compound, case, theory, remark, binding energy (positive if bound) relative to 4 free H atoms (charge +1 before and after) [eV]
a Si vacancy with added 4 H near the interface of Si3N4 on Si(001), 1.2 Å into the Si from interface 1, HSE06 hybrid DFT, one site in one model; the defect moves or rebonds away from this site; includes a wider rearrangement of the stack; not checked against measurements, 12.41